Calculated properties

According to r²SCAN, the (10-13)[1-210] symmetrical tilt boundary in hexagonal close-packed ruthenium has a nearest-neighbour Ru–Ru spacing (minimum) of 2.51 Å.